DFT results

Within ωB97X-D3(BJ), gaseous 4-ClC6H4NH2⁺ (doublet, cation of: 4-chloroaniline) is found to have a lowest Hirshfeld spin population on one C atom that bears no H of 0.12, a highest Hirshfeld spin population on one C atom that bears no H of 0.25, a lowest Hirshfeld group spin population ρs(CH) of -0.02, a maximum Hirshfeld spin population on a single CH group of 0.14 and a spin population (Hirshfeld) of the chlorine atom of 0.13.